{"compound": "substitutional Nb on the Ta site in amorphous Ta50N32O18", "system": "sample mean, one value per site", "method": "DFT (r2SCAN)", "remark": "a learned potential made the glass", "Bader charge of Nb [e]": 1.21, "Bader volume of Nb [Å³]": 13.3, "magnetic moment of Nb [μB]": 0, "distance from Nb to its nearest atom [Å]": 2.10}